Calculated properties

At the r2SCAN+rVV10 level, rhombohedral Sb(0001) grown on cubic MgO(100) (remark: this method failed a lab check: work of separation) shows a work of separation of 0.323 J/m².
At the r2SCAN+rVV10 level, P213 ZrOS(110) on F-43m AlAs(110) shows a work of separation of 1.51 J/m², a shortest distance across of 1.93 Å and an interface dipole of -0.752 eV.
According to r2SCAN+rVV10 with HSE06 band edges, a WSi2N4/WTe2 heterobilayer (remark: this method failed a lab check: barrier for holes) has a hole barrier from the lower sheet into the upper of 1.02 eV.
At the r2SCAN+rVV10 with HSE06 band edges level, monoclinic In2Si2O7(110) deposited on rhombohedral NaErS2(0001) (remark: 4f levels left out) shows a valence offset (film less substrate) of -2.05 eV and a conduction offset (film less substrate) of -0.414 eV.
At the r2SCAN meta-GGA level, Rh3Si4 (Pnma, no. 62) shows a shear modulus of 101 GPa and a Young's modulus of 258 GPa.
At the r2SCAN+rVV10 level, orthorhombic MgGeN2(010) grown on monoclinic HfSe3(001) shows a work of separation of 0.360 J/m², a shortest distance across of 2.89 Å and an interface dipole of 0.354 eV.
At the r2SCAN+rVV10 with HSE06 band edges level, trigonal BaMg2Sb2(0001) deposited on tetragonal BaTiO3(100), lattice match 2 shows a valence offset (film less substrate) of 3.20 eV and a conduction offset (film less substrate) of 1.08 eV.
At the HSE06 with spin-orbit coupling where it matters, at 300 K level, AlIn2P3 (I-4m2, no. 119) shows a density-of-states mass of the electrons in HSE06 of 0.18 mₑ.
According to r2SCAN+rVV10 with HSE06 band edges, MoSe2 monolayer contacted by Ti2CCl2 (remark: this method failed a lab check: a barrier's change between two contacts, against spectra) has an electron barrier of 0.914 eV and a hole barrier of 0.891 eV.
According to r2SCAN+rVV10 with HSE06 band edges, tetragonal Cu2CdSiTe4(001) deposited on orthorhombic MoO3(100) has a valence offset (film less substrate) of 2.73 eV and a conduction offset (film less substrate) of 0.670 eV.
According to r2SCAN+rVV10, Pm-3m LaZn(100) on F-43m CuBr(100) has a shortest distance across of 2.59 Å and an interface dipole of -1.79 eV.
According to r2SCAN+rVV10 with HSE06 band edges, Sb(0001) on a NaCl(110) (rock salt structure) substrate has an electron barrier of 3.34 eV.